Computed values

Lu1 Mn2 Si2 (I4/mmm) | DFT-r2SCAN | ρλ along the worst axis: 19.1 ×10⁻¹⁶ Ω m²
Y2PtCu3Ge4 (P-4m2) | DFT-r2SCAN | ρλ along the worst axis: 19.9 ×10⁻¹⁶ Ω m²
Al1 C1 Ta3 (Cmcm) | DFT-r2SCAN | ρλ along the worst axis: 39.9 ×10⁻¹⁶ Ω m²
Cu2 F8 Hg1 Na1 (I422) | DFT-r2SCAN | ρλ along the worst axis: 80.6 ×10⁻¹⁶ Ω m² | spin polarization of the current: 100 %